At the r²SCAN+rVV10 on rescaled r²SCAN geometries level, the bound O–vacancy pair, with the vacancy on the Al site, in tetragonal CuAl2 [I4/mcm] (O 3-fold coordinated to Al, vacancy creation included, O from H2O precursor giving off H2, Al removed to its elemental phase) (remark: not checked against measurements) shows a solution energy without ZPE correction of -0.48 eV and a heat of solution with the ZPE correction calculated in r2SCAN of -0.70 eV.
At the r²SCAN+rVV10//rev-vdW-DF2 level, CH3CH2C(C)O(ads) on Mo(321) (remark: the same calculation in rev-vdW-DF2 missed its lab check) shows a ΔE_form with CH4, H2O and H2 gases as the energy reference of 1.92 eV.
According to HSE06 on r²SCAN geometries, an extra Mg atom in phosphosilicate glass with one P to eight Si (charge 0, mean over cells' lowest sites) (remark: not checked against measurements; the glass is a bond-switching model) has an incorporation energy relative to an isolated Mg atom of -2.65 eV.
According to RPBE, pseudomorphic Pd on Os(0001) (remark: the same calculation in r2SCAN+rVV10 missed its lab check on wetting) has an E_b per atom at 1 ML vs. free atoms (positive = bound) of 3.66 eV and an energy of the substrate-capped first monolayer relative to the uncapped overlayer, per film atom of 1.23 eV.
At the LAK on r²SCAN geometries level, an O atom (bonded to 1 In, 1 Ga and 2 Zn; 3.08 Å from the defect) at interstitial H (charge -1; as H on metal; nearest metals Zn at 1.6 Å, Zn at 1.7 Å, In at 2.6 Å, Ga at 2.9 Å and Zn at 3.2 Å) in amorphous InGaZnO_x (In/Ga/Zn molar ratio 2/1/1) (remark: such values missed their lab check; a learned potential made the glass; usually not the lowest form at this charge; includes a lasting rearrangement of the glass; the sign means little, as η is near 1) shows a ¹⁷O NMR quadrupolar coupling parameter C_Q of -3.52 MHz.
At the HSE06 level, Cr_{Bi} in alpha-Bi2Te3 (remark: this method missed its lab check) shows a highest stable charge q of 0.00 e and a lowest value of q among the stable charge states of -1 e.
At the r²SCAN+rVV10 level, the reaction Cl* + SiH3Me → H* + SiH2MeCl (SiH3Me = methylsilane) on Si(100)-(2×1), with one Cl on each dimer atom (1.18 nm² cell) (remark: not checked against measurements) shows a ΔE_rxn (separated reactants → adsorbed products) of -0.11 eV and a ΔE, separated reactants → separated products of -0.13 eV.
According to scalar-relativistic r²SCAN, an isolated system of one neutral gallium atom and one neutral palladium atom (positive sign corresponds to δ+ on Pd, lowest electronic state obtained) has a dipole moment function μ(R) at R = 1.3 Å of -1.20 D, a dipole moment function μ(R) at R = 1.4 Å of -1.04 D, a dipole moment function μ(R) at R = 1.5 Å of -0.86 D, a dipole moment function μ(R) at R = 1.6 Å of -0.68 D, a dipole moment function μ(R) at R = 1.8 Å of -0.34 D and a dipole moment function μ(R) at R = 2 Å of -0.22 D.